## InAl3P3As [Cm]
GW (G0W0@r2SCAN) results
calculated minimum vertical band gap: 2.437 eV

## hexagonal tin zinc selenide SnZnSe<sub>2</sub> [P6<sub>3</sub>mc]
rVV10 results
calculated minimum vertical band gap: 0.722 eV

## trigonal RbGeO<sub>6</sub>I(11-20) [P312], 5.1 Å thick layer
HSE06 results
calculated minimum vertical band gap: 3.184 eV

## orthorhombic gallium bismuth oxide GaBiO<sub>4</sub>(010) [Cmmm], 10.1 Å thick layer
PBEsol results
remark: doubtful: the gap is so narrow that the bands may be crossed or inverted
calculated minimum vertical band gap: 0.099 eV

## monoclinic rhodium tantalum oxide RhTaO<sub>4</sub> [P2/c]
GW (G0W0@r2SCAN) results
calculated minimum vertical band gap: 2.027 eV

## InAlS3 [Cmc21], sheet, 1 layer
TM results
calculated minimum vertical band gap: 2.632 eV

## monoclinic copper cadmium gallium sulfide CuCd<sub>2</sub>GaS<sub>4</sub>(010) [Cm], 3.9 Å thick layer
HSE03 results
calculated minimum vertical band gap: 2.468 eV

## AcZn2VN4 [I-42m], (100) surface, 13.4 Å film
HSE06 results
calculated minimum vertical band gap: 1.729 eV

## trigonal PbGeTeO<sub>6</sub>(11-20) [P312], 7.7 Å thick layer
HSE06 results
calculated minimum vertical band gap: 3.984 eV

## monoclinic Mo<sub>2</sub>SSe<sub>2</sub>Te [Cm], 2D sheet, N = 2 layers
PBEsol results
calculated minimum vertical band gap: 1.248 eV

## ScInZnSe3 [P21/m], (010) surface, 7.7 Å film
N12 results
calculated minimum vertical band gap: 1.353 eV

## monoclinic Hg<sub>3</sub>Se<sub>2</sub>Te(010) [Cc], 13.3 Å thick layer
HSE06 results
calculated minimum vertical band gap: 0.869 eV

## tetragonal SnBe<sub>2</sub>SiP<sub>4</sub>(100) [I-4], 10.5 Å thick layer
HSE06 results
calculated minimum vertical band gap: 0.625 eV

## rhombohedral mercury zinc sulfide HgZn<sub>2</sub>S<sub>3</sub> [R3m]
HSE06 results
calculated minimum vertical band gap: 1.747 eV

## rhombohedral potassium iridium sulfide KIrS<sub>2</sub>(11-20) [R3m], 12.9 Å thick layer
r2SCAN+SOC results
calculated minimum vertical band gap: 0.573 eV

## tetragonal Pb<sub>4</sub>SSe<sub>2</sub>Te(110) [P4/mmm], 9.2 Å thick layer
HISS+SOC results
calculated minimum vertical band gap: 0.286 eV

## tetragonal magnesium zirconium nitride MgZrN<sub>2</sub>(110) [I4<sub>1</sub>/amd], 14.1 Å thick layer
HSE06 results
calculated minimum vertical band gap: 1.865 eV

## tetragonal OsAl<sub>2</sub> intermetallic [I4/mmm]
HSE06 results
calculated minimum vertical band gap: 2.105 eV

## Ge5S2SeTe2 [Cm], (010) surface, 4.0 Å film
HISS results
calculated minimum vertical band gap: 1.767 eV

## triclinic KGeTe<sub>3</sub>(001) [P-1], 13.0 Å thick layer
N12 results
calculated minimum vertical band gap: 0.676 eV

## trigonal Al<sub>3</sub>InN<sub>2</sub>P<sub>2</sub>(11-20) [P3m1], 5.3 Å thick layer
HSEsol results
calculated minimum vertical band gap: 1.878 eV

## RhAsTe [P21/c], (010) surface, 6.2 Å film
r2SCAN results
calculated minimum vertical band gap: 0.370 eV

## ilmenite-type ZnSiO3 [R-3], (11-20) surface, 4.8 Å film
r2SCAN results
calculated minimum vertical band gap: 3.423 eV

## MgPbSe2 [R3m], (11-20) surface, 8.0 Å film
r2SCAN results
calculated minimum vertical band gap: 2.335 eV

## rhombohedral cadmium mercury zinc telluride CdHg<sub>2</sub>Zn<sub>2</sub>Te<sub>5</sub>(010) [R3m], 4.5 Å thick layer
HSE06 results
calculated minimum vertical band gap: 2.513 eV

## trigonal CsGeBiBr<sub>6</sub>(11-20) [P312], 14.5 Å thick layer
WC results
calculated minimum vertical band gap: 2.718 eV

## NaSrBi intermetallic, film, in (10-10) orientation,, roughly 7 angstroms thick, using the ordered phase's crystallographic axes, outermost strontium atoms replaced by barium
HSE06 results
calculated minimum vertical band gap: 0.692 eV

## orthorhombic magnesium lead sulfide MgPb<sub>2</sub>S<sub>3</sub>(100) [Immm], 7.9 Å thick layer
HSE06 results
calculated minimum vertical band gap: 2.575 eV

## monoclinic Cd<sub>4</sub>S<sub>3</sub>Te(010) [Cm], 4.2 Å thick layer
HSE06 results
calculated minimum vertical band gap: 3.227 eV

## Li2BaCaP2 [P-3m1], (11-20) surface, 11.0 Å film
sX-LDA results
calculated minimum vertical band gap: 1.294 eV

## RaZnPF [P4/nmm], (100) surface, 8.3 Å film
HSE06 results
calculated minimum vertical band gap: 1.889 eV

## rhombohedral TlLuPo<sub>2</sub> [R-3m]
HSE06 results
calculated minimum vertical band gap: 1.202 eV
harmonic average of the effective mass of holes over crystal directions: 0.148 mₑ